Computed values

## Si(110), with one H on each top Si atom, etch step (*Si)SiF3 + HF(g) → *SiH + SiF4(g) (HF breaking the last Si-Si back bond; once the site has reacted with 2 HF), 1.25 nm² cell
r2SCAN+rVV10 results
remark: may include the relief of strain in an etched pit
length of the new Si-H bond in the product: 1.49 Å

## Si0.5Ge0.5(100)-(2×1), with one H on each dimer atom, etch step (*Si)GeF3 + HF(g) → *SiH + GeF4(g) (HF breaking the last Ge-Si back bond; once the site has reacted with 2 HF), at a site where one Ge atom starts bonded to F at 1.72, F at 1.74, F at 1.74, Si at 2.39 Å, 1.22 nm² cell
r2SCAN+rVV10 results
remark: one random arrangement of the alloy
length of the new Si-H bond in the product: 1.49 Å